ωB97M-V/SMD//B3LYP-D4 run on rupture of the Si–N linkage of Si(NHSiH3)2(OH)–NHSiH3 (a molecular model of silicon nitride) by HF and H3O⁺ acting together in water, associative reaction path, 1 M etchant as a preformed complex, 3 added explicit waters (remark: this method missed its lab check) finished: reactant-complex free energy at 25 °C, referenced to the free reactants = 8.6 kJ mol⁻¹, ΔG_TS1 vs. isolated reactants (Si–F bond making plus 2 H transfers, T = 25 °C) = 28.3 kJ mol⁻¹, Gibbs energy change from the separated reactants to the first intermediate (adduct) at 25 °C = -18.5 kJ mol⁻¹, free energy of the hydrogen-transfer transition state TS2 with respect to the isolated reactants at 25 °C = -17.0 kJ mol⁻¹, free energy of intermediate 2 (an adduct) with respect to the isolated reactants at 25 °C = -35.6 kJ mol⁻¹, Gibbs free energy of TS3 (Si-N bond cleavage) relative to the separated reactants at 25 °C = -13.2 kJ mol⁻¹
LC-ωPBE-D3(BJ)/SMD//B3LYP-D4 run on reaction in which HF2⁻ cleaves the Hf–N bond of Hf(OH)3-NH2, a model fragment of an oxidised hafnium nitride surface, in an aqueous medium, 3 extra explicit H2O, [etchant] = 1 M, incoming ligand coordinates to the metal first (remark: this method missed its lab check; includes the metal's uptake of water; the metal may hold too few waters) finished: reactant-complex free energy at 25 °C, referenced to the free reactants = -120.2 kJ mol⁻¹, Gibbs free energy of the first transition state (Hf-F bond formation) relative to the separated reactants at 25 °C = -83.8 kJ mol⁻¹, free-energy difference at 25 °C (first intermediate, with the bond intact and a non-water entering group attached to the metal, minus separated reactants) = -159.0 kJ mol⁻¹, Gibbs energy at 25 °C of the second transition state, where the hafnium–fluorine bond forms, referenced to infinitely separated reactants = -109.9 kJ mol⁻¹, ΔG(separated reactants → Int2) at 25 °C, with the bond still intact and a new ligand other than water on the metal = -188.4 kJ mol⁻¹, Gibbs free energy of TS3 (Hf-N bond cleavage) relative to the separated reactants at 25 °C = -132.5 kJ mol⁻¹
LC-ωPBE-D3(BJ)/SMD//B3LYP-D4 run on the aqueous cleavage of the Si-N bond of Si(NH2)2F-N(SiH3)2 (a cluster model of silicon nitride) by water, 3 further explicit waters, in pure water, associative path (remark: this method missed its lab check) finished: reactant-complex free energy at 25 °C, referenced to the free reactants = 21.2 kJ mol⁻¹, Gibbs energy change from the separated reactants to the first intermediate (adduct) at 25 °C = 46.7 kJ mol⁻¹, Gibbs free energy of TS2 (3 H transfers) relative to the separated reactants at 25 °C = 62.4 kJ mol⁻¹, free energy of intermediate 2 (an adduct) with respect to the isolated reactants at 25 °C = -15.0 kJ mol⁻¹, G_rel of the 3rd TS (H transfer, T = 25 °C, zero at separated reactants) = 21.7 kJ mol⁻¹, Gibbs free energy change for forming the third intermediate (adduct) from the isolated reactants at 25 °C = 18.4 kJ mol⁻¹
ωB97M-V/SMD//B3LYP-D4 run on wet-chemical scission of the organosilicate low-k model compound SiF3–CH3 at its Si–C bond by two molecules of HF in aqueous medium, associative reaction path, 1 M etchant as a preformed complex, 3 added explicit waters (remark: this method missed its lab check) finished: reactant-complex free energy at 25 °C, referenced to the free reactants = 29.1 kJ mol⁻¹, Gibbs free energy difference ΔG at 25 °C of transition state 1 (Si-F formation accompanied by H transfer) with respect to the sum of the isolated reactants = 44.8 kJ mol⁻¹, Gibbs free energy change for forming the intermediate adduct from the separated reactants at 25 °C = 35.4 kJ mol⁻¹, Gibbs energy of the second transition state relative to the separated reactants (Si-F forms, Si-C breaks and H transfer, 25 °C) = 141.2 kJ/mol, relative Gibbs energy of the post-reaction complex (25 °C, separated reactants as zero) = -89.2 kJ mol⁻¹
r²SCAN-D4/SMD//B3LYP-D4 run on Si–O bond cleavage in SiH(OSiH3)2–OSiH3 (HSQ cluster model) by H3PO4 in aqueous solution, extra explicit waters: 3, etchant: 1 M, mechanism: associative (remark: this method missed its lab check) finished: reactant-complex free energy at 25 °C, referenced to the free reactants = 30.5 kJ mol⁻¹, Gibbs free energy of the first transition state (Si-O bond formation) relative to the separated reactants at 25 °C = 70.5 kJ mol⁻¹, Gibbs free energy change for forming the intermediate adduct from the separated reactants at 25 °C = 65.8 kJ mol⁻¹, relative Gibbs energy of the post-reaction complex (25 °C, separated reactants as zero) = 22.2 kJ mol⁻¹
LC-ωPBE-D3(BJ)/SMD//B3LYP-D4 run on Si–Si scission of Si(SiH3)2(OH)-SiH3 (a cluster representing silicon) by HF in combination with HCl in aqueous medium, associative reaction path, 1 M etchant as a preformed complex, 3 added explicit waters (remark: this method missed its lab check) finished: reactant-complex free energy at 25 °C, referenced to the free reactants = 16.5 kJ mol⁻¹, ΔG_TS1 vs. isolated reactants (Si–F bond making plus 2 H transfers, T = 25 °C) = 80.9 kJ mol⁻¹, Gibbs free energy change for forming the intermediate adduct from the separated reactants at 25 °C = 74.5 kJ mol⁻¹, Gibbs free energy change from the separate reactants to transition state 2 (Si–Si bond rupture with 2 H transfers) at 25 °C = 135.9 kJ mol⁻¹, relative Gibbs energy of the post-reaction complex (25 °C, separated reactants as zero) = -75.8 kJ mol⁻¹
PBE0-D3(BJ)/SMD//B3LYP-D4 run on the aqueous cleavage of the Si-O bond of Si(CH3)2(OH)-OSi(OH)3 (a cluster model of a low-k organosilicate) by OH⁻, 3 further explicit waters, etchant at 1 mol/L, associative path (remark: this method missed its lab check) finished: reactant-complex free energy at 25 °C, referenced to the free reactants = -25.9 kJ mol⁻¹, Gibbs free energy of the first transition state (Si-O bond formation) relative to the separated reactants at 25 °C = 49.9 kJ mol⁻¹, Gibbs free energy change for forming the intermediate adduct from the separated reactants at 25 °C = 43.5 kJ mol⁻¹, ΔG_TS2 relative to the free reactants (Si-O breaking, T = 25 °C) = 60.7 kJ mol⁻¹, relative Gibbs energy of the post-reaction complex (25 °C, separated reactants as zero) = -8.1 kJ mol⁻¹
LC-ωPBE-D3(BJ)/SMD//B3LYP-D4 run on aqueous cleavage of the Sn-O bond of Sn(CH3)(OH)2-OSn(OH)2CH3 (a cluster model of a tin-oxo resist) by Cl⁻, 3 extra explicit H2O, [etchant] = 1 M, incoming ligand coordinates to the metal first (remark: this method missed its lab check; includes the metal's uptake of water; the metal may hold too few waters; forms with a further bridge, which can be much lower, were left out) finished: reactant-complex free energy at 25 °C, referenced to the free reactants = 4.9 kJ mol⁻¹, G_rel of the intermediate after coordination of a new non-water ligand to the metal and before bond cleavage (25 °C, reference: separated reactants) = -23.5 kJ mol⁻¹, ΔG_TS2 relative to the free reactants (Sn-O breaking, T = 25 °C) = 7.9 kJ mol⁻¹, relative Gibbs energy of the post-reaction complex (25 °C, separated reactants as zero) = -6.6 kJ mol⁻¹
DLPNO-CCSD(T)/CBS//B3LYP-D4 plus ωB97M-V/SMD solvation run on aqueous cleavage of the Si-Si bond of SiH2(OH)-SiH2CH3 (a cluster model of carbon-doped silicon) by OH⁻, extra explicit waters: 3, etchant: 1 M, mechanism: associative (remark: this method missed its lab check) finished: reactant-complex free energy at 25 °C, referenced to the free reactants = -11.7 kJ mol⁻¹, Gibbs free energy of the first transition state (Si-O bond formation) relative to the separated reactants at 25 °C = 49.0 kJ mol⁻¹, Gibbs free energy change for forming the intermediate adduct from the separated reactants at 25 °C = 20.9 kJ mol⁻¹, ΔG(separated reactants → TS2) at 25 °C (H transfer with Si–Si bond breaking) = 51.2 kJ mol⁻¹, relative Gibbs energy of the post-reaction complex (25 °C, separated reactants as zero) = -112.7 kJ mol⁻¹
ωB97M-V/C-PCM//B3LYP-D4 run on aq. HO2⁻ oxidation of Si(OH)3-SiH3 (Si-Si bond, Si cluster model), multistep oxidation in 1 M etchant with 2 extra explicit solvent waters (remark: this method missed its lab check) finished: reactant-complex free energy at 25 °C, referenced to the free reactants = -17.1 kJ mol⁻¹, Gibbs free energy of the first transition state (Si-O bond formation) relative to the separated reactants at 25 °C = 7.3 kJ mol⁻¹, Gibbs free energy change for forming the intermediate adduct from the separated reactants at 25 °C = -8.8 kJ mol⁻¹, TS2 free energy relative to the sum of the isolated reactants (Si-O forms as Si-Si and O-O break with H transfer, T = 25 °C) = 11.3 kJ mol⁻¹, relative Gibbs energy of the post-reaction complex (25 °C, separated reactants as zero) = -561.6 kJ mol⁻¹
ωB97M-V/SMD//B3LYP-D4 run on aqueous cleavage of the Si-Si bond of SiF-Si under the dimer of a nine-atom cage cut from Si(100) and capped with H (a cluster model of silicon) by water, 3 additional explicit water molecules, pure water, direct pathway without an adduct (remark: this method missed its lab check) finished: reactant-complex free energy at 25 °C, referenced to the free reactants = 24.0 kJ mol⁻¹, Gibbs free energy change from the separated reactants to the bond-cleaved intermediate bearing a new group on the central atom at 25 °C = 73.3 kJ mol⁻¹, Gibbs free energy of TS2 (2 H transfers) relative to the separated reactants at 25 °C = 74.4 kJ mol⁻¹, relative Gibbs energy of the post-reaction complex (25 °C, separated reactants as zero) = -72.8 kJ mol⁻¹
ωB97M-V/SMD//B3LYP-D4 run on cleavage of the Si–Si bond in the Si cluster model Si(OH)3-SiH3 by HF in water, extra explicit waters: 4, etchant: 1 M, mechanism: associative (remark: this method missed its lab check) finished: reactant-complex free energy at 25 °C, referenced to the free reactants = 20.0 kJ mol⁻¹, Gibbs free energy of the first transition state (Si-F bond formation) relative to the separated reactants at 25 °C = 58.2 kJ mol⁻¹, Gibbs energy change from the separated reactants to the first intermediate (adduct) at 25 °C = 37.2 kJ mol⁻¹, G_rel of the second TS (Si–Si bond rupture, 25 °C, zero at the isolated reactants) = 66.0 kJ mol⁻¹, relative free energy of the bond-cleaved second intermediate bearing a new group on its center (25 °C, sum of isolated reactants set to zero) = 54.3 kJ mol⁻¹, G_rel of the 3rd TS (H transfer, T = 25 °C, zero at separated reactants) = 58.8 kJ mol⁻¹
PBE0-D3(BJ)/SMD//B3LYP-D4 run on the aqueous cleavage of the Ge-H bond of Ge(GeH3)2(OH)-H (a cluster model of germanium) by F⁻, 3 further explicit waters, etchant at 1 mol/L, direct path with no adduct (remark: this method missed its lab check) finished: reactant-complex free energy at 25 °C, referenced to the free reactants = 23.4 kJ mol⁻¹, Gibbs free energy change from the separated reactants to the bond-cleaved intermediate bearing a new group on the central atom at 25 °C = 137.7 kJ mol⁻¹, free energy of the hydrogen-transfer transition state TS2 with respect to the isolated reactants at 25 °C = 135.5 kJ mol⁻¹, relative Gibbs energy of the post-reaction complex (25 °C, separated reactants as zero) = 42.4 kJ mol⁻¹
ωB97M-V/C-PCM//B3LYP-D4 run on aqueous cleavage of the Si-O bond of SiF3-OPO(OH)2 (a cluster model of phosphosilicate glass) by HF with H3O⁺, associative reaction path, 1 M etchant as a preformed complex, 3 added explicit waters (remark: this method missed its lab check) finished: reactant-complex free energy at 25 °C, referenced to the free reactants = 9.1 kJ mol⁻¹, Gibbs free energy difference ΔG at 25 °C of transition state 1 (Si-F formation accompanied by H transfer) with respect to the sum of the isolated reactants = 29.5 kJ mol⁻¹, Gibbs energy change from the separated reactants to the first intermediate (adduct) at 25 °C = -8.3 kJ mol⁻¹, Gibbs energy at 25 °C of the second transition state, where the silicon–oxygen bond forms, referenced to infinitely separated reactants = -8.9 kJ mol⁻¹, free energy of intermediate 2 (an adduct) with respect to the isolated reactants at 25 °C = -22.4 kJ mol⁻¹, Gibbs free energy of TS3 (Si-O bond cleavage) relative to the separated reactants at 25 °C = 2.5 kJ mol⁻¹
r²SCAN-D4/SMD//B3LYP-D4 run on aqueous oxidation of the Ge-Ge bond of GeH(SiH3)2-GeH3 (a cluster model of SiGe) by peracetic acid, microsolvated by 3 additional waters, 1 mol/L etchant, concerted oxidation (remark: this method missed its lab check) finished: reactant-complex free energy at 25 °C, referenced to the free reactants = 22.4 kJ mol⁻¹, Gibbs energy of the transition state relative to the separated reactants (2 Ge-O bonds form, Ge-Ge breaks and O-O breaks, 25 °C) = 98.5 kJ/mol, relative Gibbs energy of the post-reaction complex (25 °C, separated reactants as zero) = -310.6 kJ mol⁻¹
PBE0-D3(BJ)/SMD//B3LYP-D4 run on the aqueous cleavage of the In-O bond of InF2(H2O)-OIn(OH)2(H2O) (a cluster model of In2O3) by HF2⁻, 3 further explicit waters, etchant at 1 mol/L, a path on which the metal first binds the new group (remark: this method missed its lab check; includes the metal's uptake of water; the metal may hold too few waters; forms with a further bridge, which can be much lower, were left out) finished: reactant-complex free energy at 25 °C, referenced to the free reactants = -49.3 kJ mol⁻¹, Gibbs free energy of the first transition state (In-F bond formation) relative to the separated reactants at 25 °C = -32.7 kJ mol⁻¹, free-energy difference at 25 °C (first intermediate, with the bond intact and a non-water entering group attached to the metal, minus separated reactants) = -77.2 kJ mol⁻¹, Gibbs energy at 25 °C of the second transition state, where the indium–fluorine bond forms, referenced to infinitely separated reactants = -40.7 kJ mol⁻¹, ΔG(separated reactants → Int2) at 25 °C, with the bond still intact and a new ligand other than water on the metal = -81.1 kJ mol⁻¹, Gibbs free energy of TS3 (In-O bond cleavage) relative to the separated reactants at 25 °C = -36.2 kJ mol⁻¹
LC-ωPBE-D3(BJ)/SMD//B3LYP-D4 run on aqueous cleavage of the Hf-O bond of Hf(OH)3-OZr(OH)3 (a cluster model of doped or mixed HfO2) by HF, 3 extra explicit H2O, [etchant] = 1 M, incoming ligand coordinates to the metal first (remark: this method missed its lab check; includes the metal's uptake of water; the metal may hold too few waters; forms with a further bridge, which can be much lower, were left out) finished: reactant-complex free energy at 25 °C, referenced to the free reactants = -78.1 kJ mol⁻¹, Gibbs free energy of the first transition state (Hf-F bond formation) relative to the separated reactants at 25 °C = -58.4 kJ mol⁻¹, G_rel of the intermediate after coordination of a new non-water ligand to the metal and before bond cleavage (25 °C, reference: separated reactants) = -135.6 kJ mol⁻¹, ΔG_TS2 relative to the free reactants (Hf-O breaking, T = 25 °C) = -61.3 kJ mol⁻¹, relative Gibbs energy of the post-reaction complex (25 °C, separated reactants as zero) = -89.2 kJ mol⁻¹
ωB97M-V/C-PCM//B3LYP-D4 run on Si-O bond breaking by F⁻ in the water-solvated Si(CH3)2(OH)-OSi(OH)3 cluster model of a low-dielectric-constant organosilicate, 3 extra explicit H2O, [etchant] = 1 M, direct route, no adduct (remark: this method missed its lab check) finished: reactant-complex free energy at 25 °C, referenced to the free reactants = -4.5 kJ mol⁻¹, ΔG_TS vs. isolated reactants (Si–F formation + Si–O scission, T = 25 °C) = 100.7 kJ mol⁻¹, relative Gibbs energy of the post-reaction complex (25 °C, separated reactants as zero) = 24.9 kJ mol⁻¹
ωB97M-V/C-PCM//B3LYP-D4 run on Si–O bond-breaking reaction of the HF2⁻ anion with the silylated oxide or low-κ film model cluster SiF3-OSi(CH3)3 in water, extra explicit waters: 3, etchant: 1 M, mechanism: associative (remark: this method missed its lab check) finished: reactant-complex free energy at 25 °C, referenced to the free reactants = 40.1 kJ mol⁻¹, Gibbs energy change from the separated reactants to the first intermediate (adduct) at 25 °C = -7.6 kJ mol⁻¹, Gibbs free energy of TS2 (Si–F bond formation and 4 H transfers) relative to the separated reactants at 25 °C = 22.4 kJ mol⁻¹, free energy of intermediate 2 (an adduct) with respect to the isolated reactants at 25 °C = -25.5 kJ mol⁻¹, Gibbs free energy of TS3 (Si-O bond cleavage) relative to the separated reactants at 25 °C = -0.4 kJ mol⁻¹, relative Gibbs energy of the post-reaction complex (25 °C, separated reactants as zero) = -23.4 kJ mol⁻¹
ωB97M-V/SMD//B3LYP-D4 run on Si-C bond breaking by F⁻ in the water-solvated SiF3-CH3 cluster model of a low-dielectric-constant organosilicate, extra explicit waters: 3, etchant: 1 M, mechanism: associative (remark: this method missed its lab check) finished: reactant-complex free energy at 25 °C, referenced to the free reactants = 35.6 kJ mol⁻¹, Gibbs energy of the first transition state relative to the separated reactants (Si-F forms and Si-O forms, 25 °C) = 89.8 kJ/mol, Gibbs free energy change for forming the intermediate adduct from the separated reactants at 25 °C = 17.9 kJ mol⁻¹, Gibbs free energy change ΔG on going from the separated reactants to the second TS (Si–C scission and hydrogen transfer) at 25 °C = 122.4 kJ mol⁻¹, relative Gibbs energy of the post-reaction complex (25 °C, separated reactants as zero) = -103.7 kJ mol⁻¹
LC-ωPBE-D3(BJ)/SMD//B3LYP-D4 run on Si–O bond cleavage in Si(OSiH3)2(OH)-OSiH3 (a cluster model of SiO2) by H2F3⁻ in aqueous solution, extra explicit waters: 3, etchant: 1 M, mechanism: associative (remark: this method missed its lab check) finished: reactant-complex free energy at 25 °C, referenced to the free reactants = 26.1 kJ mol⁻¹, ΔG_TS1 vs. isolated reactants (Si–F bond making plus 2 H transfers, T = 25 °C) = 55.6 kJ mol⁻¹, Gibbs energy change from the separated reactants to the first intermediate (adduct) at 25 °C = 42.8 kJ mol⁻¹, free energy of the hydrogen-transfer transition state TS2 with respect to the isolated reactants at 25 °C = 47.2 kJ mol⁻¹, free energy of intermediate 2 (an adduct) with respect to the isolated reactants at 25 °C = 42.5 kJ mol⁻¹, Gibbs free energy of TS3 (Si-O bond cleavage) relative to the separated reactants at 25 °C = 47.4 kJ mol⁻¹
r²SCAN-D4/SMD//B3LYP-D4 run on the aqueous cleavage of the Si-Si bond of SiH2(OH)-Si(OH)3 (a cluster model of silicon) by F⁻, 3 further explicit waters, etchant at 1 mol/L, associative path (remark: this method missed its lab check) finished: reactant-complex free energy at 25 °C, referenced to the free reactants = -6.4 kJ mol⁻¹, Gibbs energy change from the separated reactants to the first intermediate (adduct) at 25 °C = 12.9 kJ mol⁻¹, G_rel of the second TS (Si–Si bond rupture, 25 °C, zero at the isolated reactants) = 75.3 kJ mol⁻¹, relative free energy of the bond-cleaved second intermediate bearing a new group on its center (25 °C, sum of isolated reactants set to zero) = 66.5 kJ mol⁻¹, ΔG‡ of TS3 (step with 2 H transfers) with respect to the separated reactants at 25 °C = 54.5 kJ mol⁻¹, relative Gibbs energy of the post-reaction complex (25 °C, separated reactants as zero) = -115.3 kJ mol⁻¹
ωB97M-V/C-PCM//B3LYP-D4 run on the aqueous cleavage of the Si-N bond of Si(CH3)(NH2)2-NHSiH3 (a cluster model of SiCN) by OH⁻, 3 further explicit waters, etchant at 1 mol/L, associative path (remark: this method missed its lab check) finished: reactant-complex free energy at 25 °C, referenced to the free reactants = 34.9 kJ mol⁻¹, Gibbs free energy of the first transition state (Si-O bond formation) relative to the separated reactants at 25 °C = 66.3 kJ mol⁻¹, Gibbs free energy change for forming the intermediate adduct from the separated reactants at 25 °C = 57.4 kJ mol⁻¹, free energy of the second transition state (Si–N bond breaking and hydrogen transfer) with respect to the isolated reactants at 25 °C = 86.6 kJ mol⁻¹, relative Gibbs energy of the post-reaction complex (25 °C, separated reactants as zero) = -14.7 kJ mol⁻¹
DLPNO-CCSD(T)/CBS//B3LYP-D4 plus ωB97M-V/SMD solvation run on Ge–Si bond cleavage in GeH(OH)2-SiH3 (a cluster model of SiGe) by OH⁻ in aqueous solution, extra explicit waters: 3, etchant: 1 M, mechanism: associative (remark: this method missed its lab check) finished: reactant-complex free energy at 25 °C, referenced to the free reactants = 14.7 kJ mol⁻¹, Gibbs free energy difference ΔG at 25 °C of transition state 1 (Ge-O formation accompanied by H transfer) with respect to the sum of the isolated reactants = 37.6 kJ mol⁻¹, Gibbs energy change from the separated reactants to the first intermediate (adduct) at 25 °C = 33.5 kJ mol⁻¹, ΔG_TS2 relative to the free reactants (Ge-Si breaking, T = 25 °C) = 87.8 kJ mol⁻¹, relative free energy of the bond-cleaved second intermediate bearing a new group on its center (25 °C, sum of isolated reactants set to zero) = 74.0 kJ mol⁻¹, G_rel of the 3rd TS (H transfer, T = 25 °C, zero at separated reactants) = 84.7 kJ mol⁻¹